Simulation summary

SOGGA run on CrPd14Te in P4/mmm, neutral Cr on the Pd site (site 2 of 5), 32-site supercell, all Δμ = 0 relative to the elemental phases (remark: doubtful: it includes the strain energy of another functional's geometry) finished: formation enthalpy = 0.00 eV
r²SCAN-L run on HfZr2MoC4 in R3m, neutral Zr-on-Hf antisite, 32-atom cell, from the pure elements (remark: doubtful: it includes the strain energy of another functional's geometry) finished: formation enthalpy = 0.13 eV
MS-B86bl run on Sc3C2Sb in P63/mmc, neutral Sb-site vacancy, 36-site supercell, all Δμ = 0 relative to the elemental phases (remark: doubtful: it includes the strain energy of another functional's geometry) finished: formation enthalpy = 1.30 eV
r²SCAN+D3(BJ) run on Ga7AlTe4Se4 in P3m1, neutral Se on the Ga site (site 6 of 7), 48-site supercell, all Δμ = 0 relative to the elemental phases finished: formation enthalpy = 2.49 eV
HSE06 run on Ba2CrNbO6 in Fm-3m, neutral Ba-site vacancy, 40-site supercell, all Δμ = 0 relative to the elemental phases (remark: not the ground state; doubtful: it includes the strain energy of another functional's geometry) finished: formation enthalpy = 9.75 eV
rev-vdW-DF2 run on Hf3ZrS6Se2 in P3m1, neutral Hf-site vacancy (site 2 of 3), 48-site supercell, all Δμ = 0 relative to the elemental phases (remark: doubtful: it includes the strain energy of another functional's geometry) finished: formation enthalpy = 7.31 eV
SOGGA11 run on MgY2Pd3Al4 in P-4m2, neutral Y on the Mg site, 40-site supercell, all Δμ = 0 relative to the elemental phases (remark: doubtful: it includes the strain energy of another functional's geometry) finished: formation enthalpy = 0.43 eV
PET-MAD-S 1.6 (machine-learned potential) run on Ba5Ga2Sb in Fmmm, neutral Ga-site vacancy (site 2 of 2), 32-site supercell, all Δμ = 0 relative to the elemental phases (remark: doubtful: it relaxed to a cell whose proportions differ from the given one's by over 8%) finished: formation enthalpy = 1.60 eV
MACE-MPA-0 (machine-learned potential) run on CaMn2Bi2 in P-3m1, neutral Bi vacancy, 30-atom cell, from the pure elements finished: formation enthalpy = 2.00 eV
GGA-PBEsol run on Mg2YAu in F-43m, neutral Y on the Mg site (next to 4 Mg and 4 Y), 32-site supercell, all Δμ = 0 relative to the elemental phases finished: formation enthalpy = 0.80 eV
r²SCAN run on Ta2Mo in I4/mmm, neutral H interstitial, 27-atom cell, Ta-rich finished: formation enthalpy = -0.38 eV
GGA-PBEsol run on Mg2Cd2S3Te in R3m, neutral Te-site vacancy, 32-site supercell, all Δμ = 0 relative to the elemental phases finished: formation enthalpy = 2.67 eV
r²SCAN+SOC run on Zr3IrN in Cmcm, neutral Ir-site vacancy, 30-site supercell, all Δμ = 0 relative to the elemental phases (remark: doubtful: it includes the strain energy of another functional's geometry) finished: formation enthalpy = 3.15 eV
LDA run on YSc2Ga3N6 in C2/m, neutral N-site vacancy (site 1 of 2), 36-site supercell, all Δμ = 0 relative to the elemental phases (remark: doubtful: it includes the strain energy of another functional's geometry) finished: formation enthalpy = 3.71 eV
r²SCAN+rVV10 run on BaAg2BSe4 in I-42m, neutral Ag-site vacancy, 32-site supercell, all Δμ = 0 relative to the elemental phases finished: formation enthalpy = 0.83 eV
SCAN+rVV10 run on La2Pt4Al3Si in P-4m2, neutral Pt interstitial, 30-atom cell, from the pure elements (remark: doubtful: it includes the strain energy of another functional's geometry) finished: formation enthalpy = 0.27 eV